Computed values

Task: estimate the DFT (PBEsol) result for Mn$_{3}$Ge (P6$_{3}$/mmc) (at p = 4 GPa).
Answer: ΔV/V -1.832 %

Task: estimate the HSE06 hybrid DFT result for Na$_{2}$AgTlF$_{6}$ (R3) (at p = 5 GPa).
Answer: ΔV/V -10.11 %

Task: estimate the HSE06 hybrid DFT result for Al$_{5}$P$_{2}$As$_{3}$ (I-4m2) (at p = 1 GPa).
Answer: ΔV/V -1.183 %

Q: What does HSE06 hybrid DFT give for BiF$_{3}$ (P6$_{3}$/mmc) (at p = 5 GPa)?
A: The ΔV/V is -3.598 %.

Q: What does r2SCAN meta-GGA give for BaYPdNiO5 (P4mm) (at 5 GPa)?
A: The ΔV/V is -3.568 %.

Q: What does r2SCAN meta-GGA give for Pb$_{2}$SiC (R3m) (at p = 1 GPa)?
A: The ΔV/V is -1.718 %.

Task: estimate the r2SCAN meta-GGA result for Al$_{5}$N$_{3}$PAs (R3m) (at p = 10 GPa) (remark: doubtful: the cell's symmetry or starting geometry may have kept it from a lower structure).
Answer: ΔV/V -9.870 %

Q: What does r2SCAN meta-GGA give for AlAuB$_{4}$ (P6/mmm) (at p = 3 GPa)?
A: The ΔV/V is -1.691 %.

Q: What does r2SCAN meta-GGA give for Pb2Cd3SeTe4 (I4mm) (at 3 GPa)?
A: The ΔV/V is -5.466 %.

Task: estimate the r2SCAN meta-GGA result for Hf$_{4}$InC$_{2}$Sb (P-6m2) (at p = 5 GPa).
Answer: ΔV/V -3.127 %

Task: estimate the r2SCAN meta-GGA result for NdRh6Ge4 (P-6m2) (at 4 GPa).
Answer: ΔV/V -1.954 %

Q: What does r2SCAN meta-GGA give for KScRu$_{2}$O$_{6}$ (P4/mmm) (at p = 6 GPa)?
A: The ΔV/V is -2.818 %.

Q: What does r2SCAN meta-GGA give for Mo2Al3 (I4/mmm) (at 6 GPa)?
A: The ΔV/V is -3.557 %.

Task: estimate the r2SCAN meta-GGA result for Sn3Pb2Si3 (P3m1) (at 2 GPa).
Answer: ΔV/V -3.666 %

Q: What does r2SCAN meta-GGA give for Ba$_{2}$NiP$_{2}$ (I4/mmm) (at p = 3 GPa)?
A: The ΔV/V is -7.658 %.

Q: What does r2SCAN meta-GGA give for ScNiBi$_{2}$ (P4/nmm) (at p = 2 GPa)?
A: The ΔV/V is -2.543 %.

Task: estimate the r2SCAN meta-GGA result for Sn$_{2}$Pb$_{2}$SSe$_{3}$ (P3m1) (at p = 3 GPa).
Answer: ΔV/V -7.779 %

Task: estimate the r2SCAN meta-GGA result for Zr$_{4}$GaB (P4/mcc) (at p = 2.5 GPa).
Answer: ΔV/V -2.005 %

Q: What does rVV10 give for C$_{40}$H$_{60}$N$_{2}$O$_{6}$ (P-1) (at p = 4 GPa)?
A: The ΔV/V is -14.53 %.

Q: What does r2SCAN meta-GGA give for Ti$_{5}$WMn$_{4}$ (P4/mmm) (at p = 16 GPa)?
A: The ΔV/V is -6.960 %.

Task: estimate the r2SCAN meta-GGA result for MgCo$_{2}$BiO$_{6}$ (R3) (at p = 12 GPa).
Answer: ΔV/V -5.642 %

Task: estimate the HSE06 hybrid DFT result for AgCuAl$_{2}$S$_{4}$ (I-42m) (at p = 15 GPa).
Answer: ΔV/V -13.12 %

Q: What does HSE06 hybrid DFT give for BiOF (R-3m) (at p = 3 GPa)?
A: The ΔV/V is -3.640 %.

Q: What does r2SCAN meta-GGA give for V$_{5}$Te$_{4}$ (I4/m) (at p = 1.5 GPa) (remark: doubtful)?
A: The ΔV/V is -2.812 %.

Task: estimate the r2SCAN meta-GGA result for PbGeAs$_{2}$ (I-42d) (at p = 3 GPa).
Answer: ΔV/V -7.027 %

Q: What does r2SCAN meta-GGA give for Ba3FeSn2O9 (P-3m1) (at 5 GPa)?
A: The ΔV/V is -2.972 %.

Task: estimate the HSE06 hybrid DFT result for CsOsBr$_{6}$ (R-3m) (at p = 4 GPa).
Answer: ΔV/V -20.76 %

Q: What does r2SCAN meta-GGA give for PdAuSb$_{2}$ (P-3m1) (at p = 1 GPa)?
A: The ΔV/V is -0.940 %.

Q: What does r2SCAN meta-GGA give for BaAl$_{2}$ZrO$_{6}$ (R32) (at p = 12 GPa)?
A: The ΔV/V is -5.691 %.

Q: What does r2SCAN meta-GGA give for FeCo$_{15}$Ni$_{4}$ (P4/mmm) (at p = 7.5 GPa)?
A: The ΔV/V is -3.563 %.

Task: estimate the r2SCAN meta-GGA result for V2CrMo3Mn6 (I4mm) (at 1.5 GPa).
Answer: ΔV/V -0.532 %

Q: What does HSE06 hybrid DFT give for Lu$_{3}$CuGeS$_{7}$ (P6$_{3}$) (at p = 7.5 GPa)?
A: The ΔV/V is -9.139 %.